Simulation summary

Task: estimate the PBEsol result for cubic NbSb (P213).
Answer: electron-phonon interaction constant lambda 0.726 and electronic mean free path ℓ at 300 K 1.842 nm

Task: estimate the r2SCAN result for orthorhombic Mg2Pt3Zn3 (Amm2).
Answer: electron-phonon interaction constant lambda 0.227 and electronic mean free path ℓ at 300 K 21.40 nm

Q: What does PBEsol give for cubic ordered CoGa0.5Al0.5 (Fm-3m)?
A: The electron-phonon interaction constant lambda is 0.086 and the electronic mean free path ℓ at 300 K is 40.13 nm.

Task: estimate the r2SCAN result for orthorhombic TaW2MoSi8 (Cmmm).
Answer: electron-phonon interaction constant lambda 0.229 and electronic mean free path ℓ at 300 K 11.22 nm